Simulation summary

Co3NiAl6 (space group Amm2, #38)
functional: r²SCAN
net spin moment: 0.29 μ_B/atom

AgZn4As3 (space group R-3m, #166)
functional: PET-OMAD-S (machine-learned potential)
second-order elastic constant C44: 8.76 GPa
polycrystalline Poisson's ratio ν (Hill average): 0.395
longitudinal sound velocity vl (polycrystalline): 3.593 km s⁻¹
transverse acoustic velocity vT in polycrystalline form: 1.494 km s⁻¹
θD^el: 190.1 K

In2SnGeGa2Se6 (space group Amm2, #38), +1.5% biaxial strain in the (001) plane
functional: HSE12s
N(E) within ~0.4 eV of EF: 0.341 states/eV per atom

Ti3Ru (space group Fm-3m, #225)
functional: r²SCAN
V/N: 15.8 Å³ per atom

Li9Mg2CdO3 (space group P-3m1, #164)
functional: MACE-MPA-0 (machine-learned potential)
remark: without LO-TO splitting
highest Γ-point phonon frequency: 459 cm⁻¹

W2TiO6 (space group P-6m2, #187)
functional: TM
calculated Eg: 0.00 eV

Fe2CoPt3 (space group P2/m, #10)
functional: LDA
N(E) within ~0.2 eV of EF: 0.937 states/eV per atom
electron spin polarization in an energy window around EF: -46.31 %
largest single-site spin moment (m_max): 2.784 μB

Cu4InGaAl2S8 (space group Amm2, #38)
functional: r²SCAN
median energy of optical transitions: 5.942 eV

wurtzite-derived Mg2PN3, +0.75% uniaxial strain along [001]
functional: RS-DDH
calculated minimum direct energy gap: 6.488 eV
median energy of optical transitions: 11.47 eV

Mo4GaGeC2 (space group P-6m2, #187)
functional: MACE-MPA-0 (machine-learned potential)
V/N: 13.1 Å³ per atom

C8H10BrNO (space group P-1, #2)
functional: LDA
calculated Eg: 2.45 eV

IrTi7 (space group Fmmm, #69)
functional: EV93
calculated Eg: 0.00 eV

HfSTe (space group Aem2, #39)
functional: HSE06
calculated minimum direct energy gap: 1.065 eV

PdAuIn (space group I4mm), -0.75% uniaxial strain along [001]
functional: r²SCAN
average strain perpendicular to the loading direction: 0.355 %

Sr2PtZn (space group P21/m, #11)
functional: PET-OMat-S (machine-learned potential)
polycrystalline shear modulus in the Voigt-Reuss-Hill approximation: 16.59 GPa
modulus of elasticity (Hill average): 42.42 GPa
polycrystalline Poisson's ratio ν (Hill average): 0.278
longitudinal sound velocity vl (polycrystalline): 2.951 km s⁻¹
transverse acoustic velocity vT in polycrystalline form: 1.636 km s⁻¹
θD^el: 176.2 K

In2GaBSb4 (space group I-42m, #121)
functional: PBEsol0
V/N: 27.6 Å³ per atom